{"formula": "Si(001)-(2×1), bare except at the reaction site", "case": "reaction AsH* → As* + H* (decomposition of an adsorbed fragment; the group's H moves to a surface Si atom that is two bonds from its site) bridging the two atoms of one dimer (Si and Si), 2.36 nm² slab cell", "xc": "transition-state theory on rev-vdW-DF2//r2SCAN+rVV10", "remark": "r2SCAN+rVV10 missed its lab check on barriers; a spin crossing wasn't calculated; the path was followed in a higher electronic state", "log10 of the rate constant in s⁻¹ at 400 °C": 8.7, "log10 of the rate constant in s⁻¹ at 600 °C": 9.6, "log10 of the rate constant in s⁻¹ at 800 °C": 10.2, "log10 of the rate constant in s⁻¹ at 1000 °C": 10.6}
{"formula": "β-Si₃N₄(0001) passivated by 6.0 NH₂ and 6.0 NH per nm²", "case": "etch step (*N)2(*NH)SiF + HF(g) + iPrOH(g) → (*N)2SiF2···*NH2 + CH3(CH(CH3)(OH))(g) (HF adding across the Si-N back bond (to *NH), with iPrOH as the proton's relay), lateral cell area of 1.50 nm²", "xc": "transition-state theory on ωB97M-V//r2SCAN+rVV10 with a CCSD(T) cluster correction", "remark": "r2SCAN+rVV10 missed its lab check on barriers; the products lie above the transition state", "log10(k/s⁻¹) from the adsorbed state at 25 °C": -10.9, "log10(k/s⁻¹) from the adsorbed state at 250 °C": -0.9, "log10(k/s⁻¹) from the adsorbed state at 600 °C": 4.4}
{"formula": "OH-functionalized amorphous SiO₂ (4.1 groups/nm²)", "case": "reaction O-H* + O-Zr(OH)3* → (O)2Zr(OH)2* + H2O (condensation; following O-H* + ZrCl4 → O-ZrCl3* + HCl and then O-ZrCl3* + H2O → O-ZrCl2(OH)* + HCl and then O-ZrCl2(OH)* + H2O → O-ZrCl(OH)2* + HCl and then O-ZrCl(OH)2* + H2O → O-Zr(OH)3* + HCl; the grafted Zr is bonded to one O and one OH of the surface), periodic cell with a 1.45 nm² cross section", "xc": "transition-state theory on RPBE//r2SCAN+rVV10", "remark": "not checked against measurements; may be largely strain; one patch of a glass that a learned potential made", "log₁₀(k/s⁻¹) for barrier crossing at 100 °C": 3.6, "log₁₀(k/s⁻¹) for barrier crossing at 200 °C": 5.5, "log₁₀(k/s⁻¹) for barrier crossing at 300 °C": 6.7, "log₁₀(k/s⁻¹) for barrier crossing at 400 °C": 7.6}
{"formula": "adsorbate-free rutile TiO₂(110)", "case": "reaction NH3 → NH2* + H* (dissociative adsorption), 1.15 nm² slab cell", "xc": "transition-state theory on RPBE//r2SCAN+rVV10", "remark": "r2SCAN+rVV10 missed its lab check on barriers; sensitive to the slab's thickness", "log10(k/s⁻¹) from the adsorbed state at 100 °C": 2.5, "log10(k/s⁻¹) from the adsorbed state at 200 °C": 4.5, "log10(k/s⁻¹) from the adsorbed state at 300 °C": 5.8, "log10(k/s⁻¹) from the adsorbed state at 400 °C": 6.8}
{"formula": "mixed OH- and H-terminated Ge(100)-(2×1), one of each on every dimer, OH all on one side of the dimer row", "case": "reaction O-H* + SiH2Cl2 → O-SiH2Cl* + HCl (first ligand exchange), 1.28 nm² slab cell", "xc": "transition-state theory on r2SCAN+rVV10", "remark": "this method missed its lab check on barriers", "log10(k/s⁻¹) from the adsorbed state at 300 °C": 10.7, "log10(k/s⁻¹) from the adsorbed state at 400 °C": 11.0}
{"formula": "otherwise clean Ge(001)-2×1", "case": "reaction F* + H* → HF(g) (recombinative desorption) at the two atoms of one dimer (Ge-F and Sn-H), 2.56 nm² cell", "xc": "transition-state theory on r2SCAN+rVV10", "remark": "this method missed its lab check on barriers", "log10 of the rate constant in s⁻¹ at 300 °C": -0.8, "log10 of the rate constant in s⁻¹ at 400 °C": 1.3, "log10 of the rate constant in s⁻¹ at 500 °C": 2.8}
{"formula": "bare W(110) facet", "case": "reaction WF4* → WF3* + F* (further dissociation; following WF6 → WF5* + F* and then WF5* → WF4* + F*; the grafted W is bonded to four W of the surface), 1.13 nm² slab cell", "xc": "transition-state theory on RPBE//r2SCAN+rVV10", "remark": "not checked against measurements", "log10 of the rate constant in s⁻¹ at 100 °C": 3.0, "log10 of the rate constant in s⁻¹ at 200 °C": 5.1, "log10 of the rate constant in s⁻¹ at 300 °C": 6.5, "log10 of the rate constant in s⁻¹ at 400 °C": 7.4}
{"formula": "bare monoclinic HfO2(-111)", "case": "reaction InMe2* → InMe* + Me* (further dissociation; following InMe3 → InMe2* + Me*; the grafted In is bonded to two O of the surface), 1.31 nm² cell", "xc": "transition-state theory on rev-vdW-DF2//r2SCAN+rVV10", "remark": "not checked against measurements", "log₁₀(k/s⁻¹) for barrier crossing at 100 °C": -3.3, "log₁₀(k/s⁻¹) for barrier crossing at 200 °C": -0.2, "log₁₀(k/s⁻¹) for barrier crossing at 300 °C": 1.9, "log₁₀(k/s⁻¹) for barrier crossing at 400 °C": 3.4}
{"formula": "(11-20)-oriented AlN surface, otherwise free of adsorbates", "case": "reaction H2O(g) + H* → OH* + H2(g) (exchange with a surface group; the molecule's H atom bonds to the surface group's H atom, and the rest of the molecule stays on the surface) at a surface Al atom, periodic cell with a 1.07 nm² cross section", "xc": "transition-state theory on r2SCAN+rVV10", "remark": "not checked against measurements; a lower path may exist; the saddle may be that of another motion", "log10(k/s⁻¹) from the adsorbed state at 1100 °C": 10.8, "log10(k/s⁻¹) from the adsorbed state at 1350 °C": 11.6, "log10(k/s⁻¹) from the adsorbed state at 1600 °C": 12.2}
{"formula": "diamond(100)-(2×1), with one H on each dimer atom", "case": "etch step (*C)2(*CH)CH + HF(g) + HF(g) → (*C)2(*CH)CF + HF(g) + H2(g) (HF replacing H, with a second HF as the proton's relay), periodic slab with a lateral area of 1.01 nm²", "xc": "transition-state theory on HSE06-D3(BJ)//r2SCAN+rVV10 with a ωB97M-V cluster correction", "remark": "r2SCAN+rVV10 missed its lab check on barriers; the saddle may be that of another motion", "log10(k/s⁻¹) for barrier crossing from the adsorbed state at 25 °C": -40.2, "log10(k/s⁻¹) for barrier crossing from the adsorbed state at 250 °C": -17.4, "log10(k/s⁻¹) for barrier crossing from the adsorbed state at 600 °C": -5.1}
{"formula": "clean Si(001)-2x1 with its in-plane lattice constant changed by −3.0%", "case": "reaction Bi (adatom) + Si (top layer) → Bi (top layer) + Si (adatom) (an adatom's exchange into the top layer), 2.22 nm² slab cell", "xc": "transition-state theory on r2SCAN+rVV10", "remark": "not checked against measurements", "log10 of the rate constant in s⁻¹ at 400 °C": 3.3, "log10 of the rate constant in s⁻¹ at 600 °C": 5.6, "log10 of the rate constant in s⁻¹ at 800 °C": 7.0, "log10 of the rate constant in s⁻¹ at 1000 °C": 8.0}
{"formula": "bare Co(0001)", "case": "reaction AlMe2* → AlMe* + Me* (further dissociation; following AlMe3 → AlMe2* + Me*; the grafted Al is bonded to three Co of the surface), 0.84 nm² cell", "xc": "transition-state theory on r2SCAN+rVV10", "remark": "not checked against measurements", "log₁₀ of the first-order rate constant for crossing the barrier from the start of the path, in s⁻¹, at 100 °C": 10.6, "log₁₀ of the first-order rate constant for crossing the barrier from the start of the path, in s⁻¹, at 200 °C": 10.9, "log₁₀ of the first-order rate constant for crossing the barrier from the start of the path, in s⁻¹, at 300 °C": 11.0, "log₁₀ of the first-order rate constant for crossing the barrier from the start of the path, in s⁻¹, at 400 °C": 11.1}
{"formula": "(0001) surface of α-Al₂O₃, hydroxylated with 15.3 bridging OH per nm²", "case": "reaction O-H* + Al2Cl6 → O-Al2Cl5* + HCl (first ligand exchange), periodic cell with a 1.37 nm² cross section", "xc": "transition-state theory on rev-vdW-DF2//r2SCAN+rVV10", "remark": "r2SCAN+rVV10 missed its lab check on barriers; a barrierless path may exist; a higher saddle may lie on the way", "log10(k/s⁻¹) from the adsorbed state at 100 °C": -0.2, "log10(k/s⁻¹) from the adsorbed state at 200 °C": 2.6, "log10(k/s⁻¹) from the adsorbed state at 300 °C": 4.5, "log10(k/s⁻¹) from the adsorbed state at 400 °C": 5.8}
{"formula": "hydroxylated hexagonal La2O3(0001), with 10.0 OH per nm²", "case": "reaction O-H* + O-AlMe2* → (O)2AlMe* + CH4 (later ligand exchange; following O-H* + AlMe3 → O-AlMe2* + CH4; the grafted Al is bonded to one O and one OH of the surface), 1.20 nm² cell", "xc": "transition-state theory on HSE06-D3(BJ)//r2SCAN+rVV10", "remark": "r2SCAN+rVV10 missed its lab check on barriers; may be largely strain; other bonds change too", "log10 of the rate constant in s⁻¹ at 100 °C": -3.4, "log10 of the rate constant in s⁻¹ at 200 °C": -0.1, "log10 of the rate constant in s⁻¹ at 300 °C": 2.0, "log10 of the rate constant in s⁻¹ at 400 °C": 3.5}
{"formula": "bare Al(111)", "case": "reaction AlHMe2 → AlMe2* + H* (dissociative adsorption), 1.10 nm² cell", "xc": "transition-state theory on RPBE//r2SCAN+rVV10", "remark": "r2SCAN+rVV10 missed its lab check on barriers", "log10(k/s⁻¹) from the adsorbed state at 100 °C": 6.1, "log10(k/s⁻¹) from the adsorbed state at 200 °C": 7.7, "log10(k/s⁻¹) from the adsorbed state at 300 °C": 8.8, "log10(k/s⁻¹) from the adsorbed state at 400 °C": 9.6}
{"formula": "a-Si₂N₂O with coverages of 1.7 nm⁻² for NH₂, 3.4 nm⁻² for OH and 3.4 nm⁻² for NH", "case": "etch step (*NH)(*O)SiF2 + HF(g) → (*O)SiF3···*NH2 (HF adding across the Si-N back bond; once the site has reacted with 1 HF), at the Si initially coordinated to two F (1.58, 1.60 Å), one O (1.62 Å) and one N (1.68 Å), 1.18 nm² surface cell", "xc": "transition-state theory on HSE06-D3(BJ)//r2SCAN+rVV10", "remark": "r2SCAN+rVV10 missed its lab check on barriers; a higher saddle may lie on the way; its edge-sharing tetrahedra may be unusually reactive; one patch of a glass that a learned potential made; one site of one small amorphous model; the surface is metastable, as it has a lower form", "log10(k/s⁻¹) for barrier crossing from the adsorbed state at 25 °C": -12.3, "log10(k/s⁻¹) for barrier crossing from the adsorbed state at 250 °C": -1.8, "log10(k/s⁻¹) for barrier crossing from the adsorbed state at 600 °C": 3.8}